Calculated properties

When NiCoSc (space group Imma) is calculated with DFT (r2SCAN), the d(log moment)/d(log volume) is 1.73 and the B is 145 GPa.
When Rh₃Co₃Ta₂ (space group Pmmm) is calculated with DFT (r2SCAN), the d(log moment)/d(log volume) is 1.67 and the B is 227 GPa.
We ran r2SCAN+U on SnMnMgF₆ (space group P312) and found that its d(log moment)/d(log volume) is 0.00 and its B is 67.4 GPa.
We ran r2SCAN+rVV10 on WVSe₄ (space group P6̄m2) and found that its d(log moment)/d(log volume) is 0.56 and its B is 36.4 GPa.
We ran DFT (r2SCAN) on Co₂Fe₄GeSi (space group P4̄m2) and found that its d(log moment)/d(log volume) is 1.46 and its B is 189 GPa.
When CoFe₄Ge₂ (space group R3̄m) is calculated with DFT (r2SCAN), the d(log moment)/d(log volume) is 1.12 and the B is 132 GPa.
When FeZrScGe₂ (space group C2/m) is calculated with DFT (r2SCAN), the d(log moment)/d(log volume) is 1.12 and the B is 119 GPa.
When CoFe₁₄Mn (space group Cmmm) is calculated with DFT (r2SCAN), the d(log moment)/d(log volume) is 0.38 and the B is 185 GPa.
We ran DFT (r2SCAN) on MnScLaGe₂ (space group I4̄m2) and found that its d(log moment)/d(log volume) is 0.38 and its B is 76.8 GPa.
When TiMn₂Ge (space group Fm3̄m) is calculated with DFT (r2SCAN), the d(log moment)/d(log volume) is 1.22 and the B is 96.7 GPa.
When EuAgTiO4 (space group Pbcm) is calculated with DFT (r2SCAN), the d(log moment)/d(log volume) is 0.07 and the B is 111 GPa.
When Al₁₃Cr₄Si₄ (space group F4̄3m) is calculated with DFT (r2SCAN), the d(log moment)/d(log volume) is 2.00 and the B is 121 GPa.
We ran r2SCAN+rVV10 on V₂AuTe₆ (space group C2/m) and found that its d(log moment)/d(log volume) is 0.41 and its B is 39.7 GPa.
We ran DFT (r2SCAN) on ZrFeRhGa (space group F-43m) and found that its d(log moment)/d(log volume) is 1.71 and its B is 150 GPa.
When Ir₄NiLa₂Si₃ (space group P4̄m2) is calculated with DFT (r2SCAN), the d(log moment)/d(log volume) is 3.14 and the B is 176 GPa.
When Ba2Sr6PdPt (space group Fm-3m) is calculated with DFT (r2SCAN), the d(log moment)/d(log volume) is 2.34 and the B is 20.1 GPa.